{"formula": "PtY₂Si₂", "sg": "P4/mbm", "xc": "DFT (r2SCAN)", "ε″ (interband, 3 eV)": 19, "ε″ (interband, 5 eV)": 10}
{"formula": "Y2Ru3Pt", "sg": "R-3m", "xc": "DFT (r2SCAN)", "ε″ (interband, 0.5 eV)": 61, "ε″ (interband, 0.75 eV)": 62, "ε″ (interband, 1 eV)": 65, "ε″ (interband, 1.25 eV)": 58, "ε″ (interband, 1.5 eV)": 55, "ε″ (interband, 2 eV)": 34}
{"formula": "NiCa₂Sr", "sg": "Cmcm", "xc": "r2SCAN+rVV10", "ε″ (interband, 0.5 eV)": 68, "ε″ (interband, 0.75 eV)": 49, "ε″ (interband, 1 eV)": 30, "ε″ (interband, 1.25 eV)": 19, "ε″ (interband, 1.5 eV)": 17, "ε″ (interband, 2 eV)": 12}
{"formula": "Sr3Pd2In9", "sg": "Immm", "xc": "DFT (r2SCAN)", "ε″ (interband, 3 eV)": 13, "ε″ (interband, 5 eV)": 5.3}
{"formula": "Ga₄Ir₂YLa", "sg": "Amm2", "xc": "DFT (r2SCAN)", "ε″ (interband, 3 eV)": 16, "ε″ (interband, 5 eV)": 8.8}
{"formula": "Y₂CO", "sg": "R-3m", "xc": "DFT (r2SCAN)", "ε″ (interband, 0.5 eV)": 9.4, "ε″ (interband, 0.75 eV)": 8.3, "ε″ (interband, 1 eV)": 8.0, "ε″ (interband, 1.25 eV)": 7.2, "ε″ (interband, 1.5 eV)": 6.6, "ε″ (interband, 2 eV)": 6.4}
{"formula": "In₃CdMg₄", "sg": "P4/mmm", "xc": "DFT (r2SCAN)", "ε″ (interband, 3 eV)": 7.1, "ε″ (interband, 5 eV)": 1.1}
{"formula": "Ba2SbO2Se2", "sg": "I4/mmm", "xc": "DFT (r2SCAN)", "ε″ (interband, 3 eV)": 3.7, "ε″ (interband, 5 eV)": 7.2}
{"formula": "Y3RhPt2ZnSn2", "sg": "Amm2", "xc": "DFT (r2SCAN)", "ε″ (interband, 3 eV)": 16, "ε″ (interband, 5 eV)": 8.5}
{"formula": "Pd₄CoFe", "sg": "P4/mmm", "xc": "DFT (r2SCAN)", "ε″ (interband, 0.5 eV)": 59, "ε″ (interband, 0.75 eV)": 37, "ε″ (interband, 1 eV)": 31, "ε″ (interband, 1.25 eV)": 32, "ε″ (interband, 1.5 eV)": 26, "ε″ (interband, 2 eV)": 22}
{"formula": "Bi₃Mg", "sg": "Imm2", "xc": "r2SCAN+rVV10", "ε″ (interband, 3 eV)": 13, "ε″ (interband, 5 eV)": 5.4}
{"formula": "Zr₃HfC₂Sb₂", "sg": "P3m1", "xc": "DFT (r2SCAN)", "ε″ (interband, 0.5 eV)": 36, "ε″ (interband, 0.75 eV)": 35, "ε″ (interband, 1 eV)": 27, "ε″ (interband, 1.25 eV)": 24, "ε″ (interband, 1.5 eV)": 24, "ε″ (interband, 2 eV)": 17}
{"formula": "Ag₂Pd₇Sr₃", "sg": "R-3m", "xc": "DFT (r2SCAN)", "ε″ (interband, 3 eV)": 10, "ε″ (interband, 5 eV)": 5.0}
{"formula": "Sn₄AuAg₃Sr₂", "sg": "P-4m2", "xc": "DFT (r2SCAN)", "ε″ (interband, 3 eV)": 11, "ε″ (interband, 5 eV)": 5.0}
{"formula": "In₄Ag₂Sc", "sg": "P4/mmm", "xc": "DFT (r2SCAN)", "ε″ (interband, 3 eV)": 17, "ε″ (interband, 5 eV)": 4.4}
{"formula": "CuNiCaSi₂", "sg": "I-4m2", "xc": "DFT (r2SCAN)", "ε″ (interband, 0.5 eV)": 42, "ε″ (interband, 0.75 eV)": 23, "ε″ (interband, 1 eV)": 24, "ε″ (interband, 1.25 eV)": 15, "ε″ (interband, 1.5 eV)": 12, "ε″ (interband, 2 eV)": 6.7}
{"formula": "Au₂Pd₂Hf", "sg": "C2/m", "xc": "DFT (r2SCAN)", "ε″ (interband, 0.5 eV)": 53, "ε″ (interband, 0.75 eV)": 35, "ε″ (interband, 1 eV)": 21, "ε″ (interband, 1.25 eV)": 16, "ε″ (interband, 1.5 eV)": 15, "ε″ (interband, 2 eV)": 20}
{"formula": "Ga₃CaSr", "sg": "Cmcm", "xc": "DFT (r2SCAN)", "ε″ (interband, 0.5 eV)": 37, "ε″ (interband, 0.75 eV)": 21, "ε″ (interband, 1 eV)": 9.7, "ε″ (interband, 1.25 eV)": 19, "ε″ (interband, 1.5 eV)": 19, "ε″ (interband, 2 eV)": 18}
{"formula": "MoLa₃C₃", "sg": "Cmcm", "xc": "DFT (r2SCAN)", "ε″ (interband, 0.5 eV)": 14, "ε″ (interband, 0.75 eV)": 13, "ε″ (interband, 1 eV)": 12, "ε″ (interband, 1.25 eV)": 15, "ε″ (interband, 1.5 eV)": 12, "ε″ (interband, 2 eV)": 14}
{"formula": "PdIr₂Mg₂Sc₅", "sg": "P4/mbm", "xc": "DFT (r2SCAN)", "ε″ (interband, 3 eV)": 11, "ε″ (interband, 5 eV)": 8.6}
{"formula": "YLaPS", "sg": "R3m", "xc": "DFT (r2SCAN)", "ε″ (interband, 0.5 eV)": 5.1, "ε″ (interband, 0.75 eV)": 2.3, "ε″ (interband, 1 eV)": 1.0, "ε″ (interband, 1.25 eV)": 0.53, "ε″ (interband, 1.5 eV)": 0.35, "ε″ (interband, 2 eV)": 0.59}
{"formula": "GaNi₉Ti₂", "sg": "P4/mmm", "xc": "DFT (r2SCAN)", "ε″ (interband, 3 eV)": 18, "ε″ (interband, 5 eV)": 7.2}
{"formula": "MgPd3Ag", "sg": "C2/c", "xc": "DFT (r2SCAN)", "ε″ (interband, 0.5 eV)": 42, "ε″ (interband, 0.75 eV)": 27, "ε″ (interband, 1 eV)": 24, "ε″ (interband, 1.25 eV)": 24, "ε″ (interband, 1.5 eV)": 21, "ε″ (interband, 2 eV)": 17}
{"formula": "Ga₂Au₄Zr", "sg": "R-3m", "xc": "DFT (r2SCAN)", "ε″ (interband, 3 eV)": 11, "ε″ (interband, 5 eV)": 7.1}
{"formula": "Pd₂NiAs₂", "sg": "Ibam", "xc": "DFT (r2SCAN)", "ε″ (interband, 3 eV)": 14, "ε″ (interband, 5 eV)": 6.7}
{"formula": "As", "sg": "P-3m1", "xc": "r2SCAN+rVV10", "ε″ (interband, 0.5 eV)": 0.00, "ε″ (interband, 0.75 eV)": 0.00, "ε″ (interband, 1 eV)": 0.01, "ε″ (interband, 1.25 eV)": 0.07, "ε″ (interband, 1.5 eV)": 0.84, "ε″ (interband, 2 eV)": 3.7}
{"formula": "ZnAgLaSr", "sg": "F-43m", "xc": "DFT (r2SCAN)", "ε″ (interband, 3 eV)": 6.5, "ε″ (interband, 5 eV)": 6.2}
{"formula": "RhHf₃Si₃", "sg": "Cmcm", "xc": "DFT (r2SCAN)", "ε″ (interband, 0.5 eV)": 47, "ε″ (interband, 0.75 eV)": 55, "ε″ (interband, 1 eV)": 41, "ε″ (interband, 1.25 eV)": 34, "ε″ (interband, 1.5 eV)": 26, "ε″ (interband, 2 eV)": 17}
{"formula": "Ni₂Y₅Se₂", "sg": "Cmce", "xc": "DFT (r2SCAN)", "ε″ (interband, 3 eV)": 9.8, "ε″ (interband, 5 eV)": 7.6}
{"formula": "GaBaAsF", "sg": "P4/nmm", "xc": "DFT (r2SCAN)", "ε″ (interband, 3 eV)": 5.6, "ε″ (interband, 5 eV)": 12}
{"formula": "Pd₄Sr₂Si₃", "sg": "Cmce", "xc": "DFT (r2SCAN)", "ε″ (interband, 3 eV)": 7.7, "ε″ (interband, 5 eV)": 6.4}
{"formula": "Pt₂VMg", "sg": "P4/mmm", "xc": "DFT (r2SCAN)", "ε″ (interband, 3 eV)": 15, "ε″ (interband, 5 eV)": 8.8}